rhombohedral Ba₄O₆Sn (R-3c, rhombohedral) / DFT-HSE06 / calculated band gap 4.13 eV
hexagonal H₆Pr₄Se₁₅Th₆ (P6₃/m, hexagonal) / DFT-r2SCAN (remark: 4f levels left out) / calculated band gap 1.51 eV
monoclinic MgO₉Sr₃Ta₂ (P2₁/c, monoclinic) / DFT-r2SCAN / calculated band gap 4.21 eV
BaSr(O2)2 (P4/mmm) / DFT-HSE06 / calculated band gap 4.08 eV
monoclinic Co₂Cu₃IrO₆ (C2/m, monoclinic) / DFT-r2SCAN / calculated band gap 0.58 eV
tetragonal Be₂C₃Si₂ (I-4m2, tetragonal) / GW (G₀W₀@r2SCAN) / calculated band gap 1.45 eV
cubic AcClS (F-43m, cubic) / DD-r2SCANH with spin-orbit coupling / calculated band gap 5.50 eV
pyrochlore Lu₂O₇Ti₂ (Fd-3m, cubic) / DFT-HSE06 / calculated band gap 4.32 eV
monoclinic MoO₄₀PoTa₇V₇ (Cm, monoclinic) / r2SCANh / calculated band gap 3.46 eV
rhombohedral BInS₃ (R-3c, rhombohedral) / HSE06 with spin-orbit coupling / calculated band gap 1.50 eV
CuIn15Te8S16 (Cm) / HSEsol / calculated band gap 0.77 eV
Ti5Os4 (P-3m1) / DFT-r2SCAN / calculated band gap 0.00 eV
tetragonal KLi₂NbS₄ (I-42m, tetragonal) / DFT-HSE06 / calculated band gap 3.07 eV
La2AlRhO6 (R-3) / DFT-HSE06 / calculated band gap 3.51 eV
triclinic CaGa₂O₆Si (P-1, triclinic) / DFT-HSE06 / calculated band gap 5.39 eV
triclinic ordered Nd₂YMgO₅Br₀.₂₅Cl₀.₇₅ (P1, triclinic) / r2SCAN+rVV10 (remark: 4f levels left out) / calculated band gap 4.48 eV
tetragonal C₂Li₂SiZn (I-42d, tetragonal) / DD-r2SCANH with spin-orbit coupling / calculated band gap 2.21 eV
cubic Ba₆IrO₈ (Fm-3m, cubic) / DFT-HSE06 / calculated band gap 1.61 eV
trigonal Bi₂ScZr (P-3m1, trigonal) / r2SCAN+rVV10 / calculated band gap 0.00 eV
triclinic CuGdGe₂₄HP₅Si₃₂ (P1, triclinic) / HSEsol / calculated band gap 0.53 eV
orthorhombic Nd₂O₅Sr₂ (Cmcm, orthorhombic) / DFT-HSE06 (remark: 4f levels left out) / calculated band gap 4.43 eV
triclinic H₅Na₃O₁₆Se₄ (P-1, triclinic) / DFT-HSE06 / calculated band gap 5.89 eV
trigonal AsGa₂O₈V (P3₂21, trigonal) / DFT-HSE06 / calculated band gap 5.30 eV
tetragonal O₅SSeSm₂Zr₂ (I4mm, tetragonal) / DD-r2SCANH (remark: 4f levels left out) / calculated band gap 3.68 eV